crystal, space group, method, result
ordered Mg₀.₁₂₅Hg₀.₈₇₅Te, F4̄3m, r²SCAN+rVV10, B0 42 GPa
MgZrO3, R3c, DFT-r2SCAN, B0 161 GPa
Pd₄Ir₂Mn₄Si, I4mm, DFT-r2SCAN, formation energy -0.41 eV per atom
Sc₂BaSe₄, P2/m, DFT-r2SCAN, formation energy -2.08 eV per atom